Calculated properties

Formula, Space group, System, expt., Functional, ΔE_f [eV/atom]
Bi3Sc4Se, "R-3m, rhombohedral", -, -, r2SCAN, -1.06
RuSmGe, "P4/nmm, tetragonal", -, -, r2SCAN, -0.75
IrW2Ti8, "C2/m, monoclinic", spin-paired calculation, -, r2SCAN, -0.22
Ce3SiS2, "Immm, orthorhombic", -, -, r²SCAN+rVV10, -1.82
CoSi31B16P16, "C2, monoclinic", -, -, r2SCAN, -0.17
luzonite-type GaIn3As4, "P-43m, cubic", -, -, r2SCAN, -0.39
NbZr15O32, "I222, orthorhombic", -, -, r2SCAN, -3.65
Pd3Ni5, "P4/mmm, tetragonal", -, -, r2SCAN, 0.04
Ba7PbRu16O48, P-31m, -, -, r2SCAN, -1.60
beta-Ga2Se3, Cc, -, "Ga2Se3 (cubic, F-43m): formation enthalpy -408.8 kJ/mol (298 K)", r2SCAN, -0.70
InMg3La4, "Im-3m, cubic", -, -, r2SCAN, -0.27
MgP4, P21/c, -, -, r²SCAN+rVV10, -0.40
AlSc3B4, "Pmmm, orthorhombic", -, -, r2SCAN, -0.76
SnGa2Mn5, "I4/mmm, tetragonal", -, -, r2SCAN, -0.14
Ga8NiZr2, "P4/mmm, tetragonal", -, -, r2SCAN, -0.45
copper diphosphide, "P21/c, monoclinic", -, formation enthalpy -121 kJ/mol (298 K), r2SCAN, -0.17
Mg2SiSe4, I-4, -, -, r2SCAN, -1.02
Ca2Ge3O8, "C2/m, monoclinic", -, -, r2SCAN, -2.36
PtCd24Hg7Te32, "Cmm2, orthorhombic", -, -, r²SCAN+rVV10, -0.40
Nb4VO12, P1, -, -, r²SCAN+U, -2.85
Ti5HfN6, "C2/m, monoclinic", -, -, r2SCAN, -1.92
NiSc3Si2, "Pnma, orthorhombic", -, -, r2SCAN, -0.80
SrLaAgS3, C2/m, -, -, r2SCAN, -1.88
BiLaO4, "C2/c, monoclinic", -, -, r2SCAN, -2.16
Ra2SiS4, "Pnma, orthorhombic", -, -, r2SCAN, -1.84
YTa3C4, Cmmm, -, -, r2SCAN, -0.64
GaRe2Ti3, "P4/mmm, tetragonal", -, -, r2SCAN, -0.55
GaNi6La12, "Im-3, cubic", -, -, r2SCAN, -0.27
infinite-layer CuSrO2, "P4/mmm, tetragonal", -, -, r²SCAN+U, -1.98
Gd3Bi2O8, Cm, -, -, r2SCAN, -2.60
Ga7Cu8YO16, "C2/m, monoclinic", -, -, r²SCANh, -1.64
LiNbO3-type lead nickelate, -, -, -, r2SCAN, -1.08